First-principles data

BP (F-43m) with Te on 1.56% of the P sites (6.7×10²⁰ cm⁻³) (periodic array of neutral dopants, at the undoped r2SCAN lattice, no spin-orbit coupling) was studied in r²SCAN (remark: not checked against measurements), where its Fermi level position above the CBM equals 0.192 eV.